{"compound": "SiAs4Se8", "space_group": "C2, no. 5", "system": "(0 0 1) face, against: water", "method": "r2SCAN+rVV10", "semi-local DFT ionization potential (IP) [eV]": 5.50, "semi-local DFT electron affinity (EA) [eV]": 4.31}
{"compound": "Sc3CdO", "space_group": "Pm-3m", "method": "r2SCAN+rVV10", "particle elongation (Gibbs–Wulff construction)": 1, "particle flatness (Wulff model)": 1, "fractional area of the dominant set of symmetry-equivalent faces on the Wulff polyhedron [%]": 42, "weighted surface energy of the Wulff shape [J m⁻²]": 1.656, "E_f of a 5 nm nanoparticle [eV atom⁻¹]": -1.327, "Wadell sphericity of the Wulff polyhedron": 0.95}
{"compound": "malayaite (CaSnSiO5)", "method": "r2SCAN+rVV10", "enthalpy of formation [eV atom⁻¹]": -2.81}
{"compound": "Ce2CoCuGe4", "space_group": "Amm2, no. 38", "system": "(0 0 1) face", "method": "RPBE", "remark": "on the first side of (001), C next to Ce and Ge, O to Ce", "dissociative adsorption barrier of gas-phase CO2 (RPBE) [eV]": 0.414}
{"compound": "Rh2Se9Cl6", "space_group": "I41/a, no. 88", "method": "HSE", "calculated bandgap [eV]": 2.53}
{"compound": "Sr11LaFe6Mo6O36", "space_group": "P1", "system": "interstitial C", "method": "r2SCAN+U", "binding energy of an extra carbon atom to the host lattice [eV]": -2.87, "change in cell volume induced by one extra carbon atom [Å3]": 24.1, "change in total cell magnetisation on addition of one carbon atom [μB]": -2}
{"compound": "Bi12SnO20", "space_group": "I23, no. 197", "system": "substitutional chromium impurity at the bismuth site", "method": "r2SCAN, against HSE06's band edges", "donor depth below Ec [eV]": 1.66, "EA − EV [eV]": 2.81, "deepest defect level measured from the nearest band edge [eV]": 1.66}
{"compound": "TlAsSe2", "space_group": "P21/c, no. 14", "method": "r²SCAN", "enthalpy of formation [eV atom⁻¹]": -0.29}
{"compound": "Ag2CuPS4", "space_group": "I-4, no. 82", "system": "interstitial cobalt atom", "method": "r2SCAN, against HSE06's band edges", "donor depth below Ec [eV]": 1.19, "EA − EV [eV]": 1.93, "deepest defect level measured from the nearest band edge [eV]": 1.15}
{"compound": "La3NiGa", "space_group": "C2/m, no. 12", "method": "r²SCAN", "rigidity modulus [GPa]": 13, "Young's modulus E [GPa]": 36}
{"compound": "Sr2ZnP2", "space_group": "Cmc21, no. 36", "system": "(1 5 0) face", "method": "r2SCAN+rVV10", "surface formation energy [J m⁻²]": 0.89}
{"compound": "MgSc6S8", "space_group": "P-1", "system": "(11-2) surface", "method": "r²SCAN", "work function [eV]": 3.03}
{"compound": "ordered Cd0.2Zn0.8S", "space_group": "Cmc21, no. 36", "method": "r²SCAN", "D_calc [g/cm^3]": 4.30, "energy above the convex hull of competing phases [meV/atom]": 8, "cohesive energy Ec [eV atom⁻¹]": 3.10}
{"compound": "orthorhombic BeSiN2", "space_group": "Pna21", "method": "r²SCAN", "r2SCAN high-frequency relative permittivity": 4.27}
{"compound": "MgGaAlS4", "space_group": "I-4, no. 82", "method": "TASK", "calculated bandgap [eV]": 4.53}
{"compound": "Ga2GeTe", "space_group": "I-42d, no. 122", "method": "r²SCAN", "particle elongation (Gibbs–Wulff construction)": 1.05, "particle flatness (Wulff model)": 1, "fractional area of the dominant set of symmetry-equivalent faces on the Wulff polyhedron [%]": 33.9, "weighted surface energy of the Wulff shape [J m⁻²]": 0.63, "Wadell sphericity of the Wulff polyhedron": 0.96}
{"compound": "HfTi5C3", "space_group": "C2/m", "method": "r²SCAN", "enthalpy of formation [eV atom⁻¹]": -0.74}
{"compound": "Hf2RhIn", "space_group": "P4/mmm", "method": "r²SCAN", "enthalpy of formation [eV atom⁻¹]": -0.53}
{"compound": "Cr5Rh", "space_group": "P4/mmm, no. 123", "method": "r²SCAN", "net magnetic moment μ [μB/atom]": 0.53}
{"compound": "Ga2SiTe", "space_group": "I-42d", "method": "HSEsol", "mean atomic volume [Å3/atom]": 25.3}
{"compound": "Zr3ZnGa3", "space_group": "Cmcm, no. 63", "system": "(0 1 0) face", "method": "r²SCAN", "work function [eV]": 3.92}
{"compound": "HfV2O6", "space_group": "C2/m, no. 12", "system": "(0 0 1) face, on: cation, u: V 3", "method": "r2SCAN+U with 3 eV on V", "remark": "with the H2O split", "cation-site H2O adsorption energy [eV]": -0.82, "H2O adsorption energy minus NH3 adsorption energy on a metal/metalloid cation [eV]": 0.10}
{"compound": "CsZnI3", "space_group": "Cmc21, no. 36", "method": "HSE", "calculated bandgap [eV]": 4.08}
{"compound": "Nb3ZnN", "space_group": "Cmcm, no. 63", "method": "r²SCAN", "B0 [GPa]": 213}
{"compound": "LaAsP4", "space_group": "P21/m", "system": "(10-1) surface", "method": "r2SCAN+rVV10", "surface formation energy [J m⁻²]": 0.88}
{"compound": "LaNi2Al5", "space_group": "Immm, no. 71", "method": "r²SCAN", "D_calc [g/cm^3]": 4.78, "energy above the convex hull of competing phases [meV/atom]": -33, "cohesive energy Ec [eV atom⁻¹]": 4.54, "total density of states (TDOS) at EF [per eV per atom]": 0.31}
{"compound": "ScW24Mo7", "space_group": "Fm-3m, no. 225", "method": "r²SCAN", "mean atomic volume [Å3/atom]": 15.9}
{"compound": "FeCo6Al5", "space_group": "Cmmm, no. 65", "system": "(1 1 2) face", "method": "RPBE", "surface formation energy [J m⁻²]": 2.23}
{"compound": "Ba2SrTeO6", "space_group": "R-3, no. 148", "method": "an estimate of Ce³⁺'s light (r2SCAN+U ΔSCF and a learned potential's force constants)", "estimated ΔE_Stokes(Ce³⁺) [eV]": 0.41, "estimated FWHM of each of the two Ce³⁺ emission bands at 300 K [meV]": 287}
{"compound": "LaOs2As2", "space_group": "P4/nmm", "system": "(100) surface", "method": "r2SCAN+rVV10", "surface formation energy [J m⁻²]": 1.53}
{"compound": "CrTi15N16", "space_group": "Im-3m, no. 229", "method": "GGA-PBEsol", "calculated bandgap [eV]": 0.00}
{"compound": "Sc7In24AlS48", "space_group": "R3, no. 146", "method": "r2SCANh", "mean atomic volume [Å3/atom]": 21.8}